First-principles data

formula	case	functional	remark	Ge-O distance at the transition state (a bond that the reaction forms) [Å]	O-H distance at the transition state (a bond that the reaction forms) [Å]	Ge-H distance at the transition state (a bond that the reaction forms) [Å]	O-H distance at the transition state (a bond that the reaction breaks, shorter of two) [Å]	O-H distance at the transition state (a bond that the reaction breaks, longer of two) [Å]	Ge-Ge distance at the transition state (a bond that the reaction breaks) [Å]
Si0.5Ge0.5(100)-(2×1), with one H on each dimer atom	etch step (*Ge)Ge(OH)3 + H2O(g) + H2O(g) → *GeH + Ge(OH)4(g) + H2O(g) (H2O breaking the last Ge-Ge back bond, with a second H2O as the proton's relay; once the site has reacted with 2 H2O), 1.22 nm² cell	r2SCAN+rVV10	one random arrangement of the alloy	1.91	1.40	4.14	0.97	1.06	3.24